DFT-HSE06 predicts that Ag(XeF2)2(PF6) [I4/mcm] has a theoretical energy band gap of 2.70 eV.

DFT-HSE06 gives Cs3Sc2NpS6 [C2/m] a theoretical energy band gap of 1.58 eV.

DFT-HSE06 gives Cu(SO2)2(PF6)2 [Fdd2] a theoretical energy band gap of 4.34 eV.

DFT-r2SCAN predicts that Ag6Se2F [C2/m] has a theoretical energy band gap of 0.00 eV.